Simulation summary

- trigonal KCdBiCl6 [P312]: HSE06 calculated Eg (direct) 4.998 eV, Voigt–Reuss–Hill shear modulus 5.82 GPa, Hill Young's modulus EH 15.36 GPa, elastic stiffness c11 30.80 GPa, elastic stiffness c12 16.98 GPa, elastic stiffness c13 9.26 GPa
- orthorhombic ordered In0.75Ga0.25P0.75As0.25 [Pmm2]: r2SCAN calculated bandgap energy 0.84 eV
- Sr3SSe2 [P-3m1]: PET-MAD-S 1.6 (machine-learned potential) ΔHf -2.43 eV atom⁻¹
- monoclinic Sc5AlN6 [P2/m]: MACE-MPA-0 (machine-learned potential) incompressibility 210 GPa
- cubic ordered Ba0.75Ca0.25 [Fm-3m]: PET-OMat-S (machine-learned potential) volume per atom 57.6 Å3/atom
- trigonal HfPb2O6 [P-31m]: PBEsol calculated Eg (direct) 1.010 eV
- AgCuCdSiTe4 [I-4]: LDA volume per atom 28.1 Å3/atom
- Ir2NiGa [P4/mmm]: OFR2 volume per atom 12.9 Å3/atom
- FeAs2 [Pnnm], at 4 GPa: PET-OMAD-S (machine-learned potential) (remark: without LO-TO splitting) top zone-centre optical mode 343 1/cm
- orthorhombic Nb3MoC2N2 [Pmm2]: r2SCAN volume per atom 10.9 Å3/atom
- rhombohedral ordered GeS0.375Se0.125Te0.5 [R-3m]: rev-vdW-DF2 volume per atom 24.4 Å3/atom
- triclinic CaVBr5Cl [P1]: r2SCAN+rVV10 total magnetic moment per atom 0.12 μ_B/atom
- trigonal BaMg2N2 [P-3m1]: PET-OMAD-S (machine-learned potential) volume per atom 15.6 Å3/atom
- MnPd2In [Fm-3m]: rVV10 volume per atom 16.7 Å3/atom
- Mg3N2 [P63/mmc], -0.75% biaxial strain in the (0001) plane: r2SCAN (remark: without LO-TO splitting) top zone-centre optical mode 680 1/cm
- rhombohedral InGa2BN4 [R3m]: HSE06 calculated bandgap energy 2.10 eV